According to r²SCAN+D3(BJ), a neutral vacancy on the Se sublattice (next to 3 Tl) in trigonal GaSSeTl (space group P3m1) (32-atom cell, from the pure elements) (remark: doubtful: it includes the strain energy of another functional's geometry) has a formation enthalpy of 1.3 eV. At the PBEsol level, a neutral vacancy on the Nb sublattice (site 2 of 2) in rhombohedral HfNb$_{3}$O$_{8}$ (space group R$\bar{3}$m) (36-atom cell, from the pure elements) shows a formation enthalpy of 0.5 eV.